First-principles data

According to DFT (r2SCAN), Li₄NdTe₃ (R3̄m) (remark: 4f levels left out) has a calculated band gap of 0.0 eV.
According to r2SCAN with spin-orbit coupling, AgIn₅Te₈ (P4̄2m) has a spin splitting at the valence edge in r2SCAN of 2 meV, a Rashba coefficient of the valence edge in r2SCAN of 0.23 eV Å, a spin splitting at the conduction edge in r2SCAN of 0.000 meV, a Rashba coefficient of the conduction edge in r2SCAN of 0.11 eV Å and a share of the conduction edge's spins on one axis in r2SCAN of 50 %.
According to r2SCAN+rVV10, KTl₂Ag₃S₃ (P2₁/m) has an energy above competing phases of 48 meV/atom and a cohesive energy of 3.13 eV/atom.
According to DFT (r2SCAN), Zr₂Be₂S (P6̄m2) has an energy of formation of -0.9 eV/atom.